First-principles data

crystal, space group, system, theory, ionization potential [eV]
LaZrTa₃O₁₁, P6₃22, (10-10) facet, r2SCAN, 7.60